{"compound": "antiferrodistortive strontium titanium trioxide", "system": "V_Sr-H_i associate, charge -1, Cs symmetry, atom: the defect's H, with 1 O as neighbours", "method": "DFT-r2SCAN", "remark": "the perfect host has unstable modes in r2SCAN", "single-atom spring constant k_max along the stiffest direction with all other atoms clamped [eV/Å²]": 48.3, "self-force constant along the middle principal axis with the rest of the lattice frozen [eV/Å²]": 2.66, "lowest eigenvalue of the single-atom Hessian (all other atoms frozen) [eV/Å²]": 1.13, "decrease in harmonic zero-point energy on replacing hydrogen with deuterium [meV]": 88}
{"compound": "cubic cadmium(II) telluride", "system": "Cl_Te-In_Cd associate, charge 0, C3v symmetry, atom: the defect's Cl, with 3 Cd and 1 In as neighbours", "method": "DFT-r2SCAN", "single-atom spring constant k_max along the stiffest direction with all other atoms clamped [eV/Å²]": 2.35, "self-force constant along the middle principal axis with the rest of the lattice frozen [eV/Å²]": 2.33, "lowest eigenvalue of the single-atom Hessian (all other atoms frozen) [eV/Å²]": 1.81}
{"compound": "2H-aluminium nitride", "system": "Be_Al-C_N associate, charge +4, C1 symmetry, atom: the defect's Be, with 2 N and 1 C as neighbours", "method": "DFT-r2SCAN", "single-atom spring constant k_max along the stiffest direction with all other atoms clamped [eV/Å²]": 25.7, "self-force constant along the middle principal axis with the rest of the lattice frozen [eV/Å²]": 14.6, "lowest eigenvalue of the single-atom Hessian (all other atoms frozen) [eV/Å²]": 7.14}
{"compound": "zinc-blende indium monophosphide", "space_group": "F-43m", "system": "P_In-P_In associate, charge 0, C1 symmetry, atom: the defect's P with the shorter distance to its nearest P, with 3 P as neighbours", "method": "DFT-r2SCAN", "remark": "further local modes may be missing", "single-atom spring constant k_max along the stiffest direction with all other atoms clamped [eV/Å²]": 13.8, "self-force constant along the middle principal axis with the rest of the lattice frozen [eV/Å²]": 10.3, "lowest eigenvalue of the single-atom Hessian (all other atoms frozen) [eV/Å²]": 6.09}
{"compound": "diamond-cubic Ge", "space_group": "Fd-3m", "system": "P on Ge's site next to S on Ge's site, at the measured lattice, charge +1, C3v symmetry, atom: the defect's S, with 3 Ge as neighbours", "method": "DFT-r2SCAN", "single-atom spring constant k_max along the stiffest direction with all other atoms clamped [eV/Å²]": 9.21, "self-force constant along the middle principal axis with the rest of the lattice frozen [eV/Å²]": 9.20, "lowest eigenvalue of the single-atom Hessian (all other atoms frozen) [eV/Å²]": 2.11}
{"compound": "4H-SiC", "space_group": "P63mc", "system": "Mg on Si's site next to interstitial C, 4H polytype, charge +1, Cs symmetry, atom: the defect's Mg, with 5 C and 3 Si as neighbours", "method": "DFT-r2SCAN", "single-atom spring constant k_max along the stiffest direction with all other atoms clamped [eV/Å²]": 43.9, "self-force constant along the middle principal axis with the rest of the lattice frozen [eV/Å²]": 16.0, "lowest eigenvalue of the single-atom Hessian (all other atoms frozen) [eV/Å²]": 7.31}
{"compound": "tungstenite (tungsten(IV) sulfide)", "space_group": "P63/mmc", "system": "C_S defect, 2H polytype, at the measured lattice, charge -2, C3v symmetry, atom: the defect's C, with 3 W as neighbours", "method": "DFT-r2SCAN", "single-atom spring constant k_max along the stiffest direction with all other atoms clamped [eV/Å²]": 17.9, "self-force constant along the middle principal axis with the rest of the lattice frozen [eV/Å²]": 17.3, "lowest eigenvalue of the single-atom Hessian (all other atoms frozen) [eV/Å²]": 16.0}
{"compound": "rutile GeO2", "space_group": "P42/mnm", "system": "N on O's site, charge -1, C2v symmetry, atom: the defect's N, with 3 Ge as neighbours", "method": "DFT-r2SCAN", "single-atom spring constant k_max along the stiffest direction with all other atoms clamped [eV/Å²]": 46.0, "self-force constant along the middle principal axis with the rest of the lattice frozen [eV/Å²]": 32.2, "lowest eigenvalue of the single-atom Hessian (all other atoms frozen) [eV/Å²]": 7.32}
{"compound": "bixbyite In2O3", "space_group": "Ia-3", "system": "Zr on In's site next to interstitial O, charge -1, C1 symmetry, atom: the defect's O, with 1 Zr, 3 In and 6 O as neighbours", "method": "DFT-r2SCAN", "single-atom spring constant k_max along the stiffest direction with all other atoms clamped [eV/Å²]": 21.7, "self-force constant along the middle principal axis with the rest of the lattice frozen [eV/Å²]": 15.3, "lowest eigenvalue of the single-atom Hessian (all other atoms frozen) [eV/Å²]": 6.19}